Within HSE06 hybrid DFT, the (B_Ga + V_As) complex in ZB gallium arsenide (charge 0, spin 1/2, about Cs symmetry, nucleus: As with 4 Ga at 2.45 to 2.46 Å, 5.87 Å from the atom with the most spin) (remark: this charge is never the stable one; the isotropic part lacks core polarization; in a test radical the isotropic part was over 25% off the all-electron value) is found to have an isotropic part of the ⁷⁵As hyperfine interaction of 73.9 MHz and an axial hyperfine interaction parameter b for ⁷⁵As (where A∥ = a + 2b) of 6.30 MHz.